Calculated properties

Calculations on YPt$_{5}$P (P4/mmm, #123) with r²SCAN yield a net moment of 0.00 μB/atom. With r²SCAN, we obtain for Na$_{3}$TlF$_{6}$ (P-31c, #163) a net moment of 0.00 μB/atom. With r²SCAN, we obtain for Ba$_{2}$Tl$_{3}$Sn (P3m1, #156) a net moment of 0.00 μB/atom. Calculations on Tl$_{4}$CaI$_{2}$Br$_{4}$ (P4/mnc, #128) with r²SCAN+rVV10 yield a net moment of 0.00 μB/atom. Calculations on L10 MnIr (P4/mmm) with r²SCAN yield a net moment of 0.00 μB/atom. With optB86b-vdW, we obtain for Bi$_{2}$Sn$_{2}$Te$_{5}$ (P-3m1, #164) a net moment of 0.00 μB/atom. Calculations on SrPt$_{3}$In$_{2}$ (P6/mmm, #191) with r²SCAN yield a net moment of 0.00 μB/atom. Calculations on BiCdO$_{2}$I (Cmcm, #63) with HSE06 yield a net moment of 0.00 μB/atom. Calculations on NaBi(CO$_{3}$)$_{2}$ (Pmc2$_{1}$, #26) with HSE06 yield a net moment of 0.00 μB/atom. With r²SCAN+rVV10, we obtain for Li$_{2}$CaGe$_{2}$ (R-3m, #166) a net moment of 0.00 μB/atom. Calculations on lanthanum dihydride (LaH$_{2}$) (P-62m, #189) with r²SCAN yield a net moment of 0.16 μB/atom. Calculations on ZrPd$_{5}$ (Cmmm, #65) with r²SCAN yield a net moment of 0.00 μB/atom.